| Formula | Case | Theory | Copper–hydroxide bond length [Å] |
|---|---|---|---|
| [Cu(OH)4]⁻(aq) | square planar, S = 0 | B3LYP-D4/C-PCM with no outer waters | 1.837 |